crystal & space group & case & method & remark & result \\
\hline
the Si adatom on Ni/Si-terminated δ-Ni2Si(001) & - & ideal cut, lowest-energy termination & PBEsol + transition-state theory with r2SCAN vibrations & the same calculation in r2SCAN missed its lab check on pure metals' adatoms; its lowest form is Si on Ni's site plus Ni adatom; this ideal face wouldn't be stable in equilibrium & lg D$_{defect}$ (D in cm²/s, 300 °C, along [010]) -7.8; base-10 logarithm of the surface mass-transport coefficient δD in cm³ s⁻¹ in the [010] direction at 100 °C, stoichiometric material -29.5; base-10 logarithm of the surface mass-transport coefficient δD in cm³ s⁻¹ in the [010] direction at 300 °C, stoichiometric material -22.8; base-10 logarithm of the surface mass-transport coefficient δD in cm³ s⁻¹ in the [010] direction at 400 °C, stoichiometric material -20.9 \\
iridium monosilicide & Pnma, #62 & Ir monovacancy & RPBE + transition-state theory with r2SCAN vibrations & the same calculation in r2SCAN missed its lab check on diffusion in compounds; the perfect crystal would probably distort at 0 K; a lower path may exist; the crystal distorts easily, so it may depend on the cell; an unusually small prefactor, for which the harmonic approximation is untested & log10(D$_{defect}$,c / cm² s⁻¹) at 300 °C -27.8 \\